DFT results

## ordered Sn0.4Ge0.6 [Imma, orthorhombic]
PBEsol results
calculated band gap: 0.00 eV

## CoNi2 [I4/mmm], -0.5% biaxial strain in the (001) plane
optB88-vdW results
calculated band gap: 0.00 eV

## Mn2BeO8 [P-3m1, trigonal]
HSE06+D3 results
calculated band gap: 2.56 eV

## Cu3Sc3SiSe8 [P-4], -3.6% biaxial strain in the (001) plane
PBEsol results
calculated band gap: 1.04 eV

## BiK2CsF6 [R3, rhombohedral]
DD-PBE0 results
calculated band gap: 8.81 eV

## CdSiN2 [I-42d, tetragonal]
r²SCAN results
calculated band gap: 2.19 eV

## ordered SnSe0.6Te0.4 [C2/m, monoclinic]
HSE06 results
calculated band gap: 0.00 eV

## ordered In0.25Al0.5Ga0.25As0.25P0.75 [Pm, monoclinic]
r²SCAN+D4 results
calculated band gap: 1.54 eV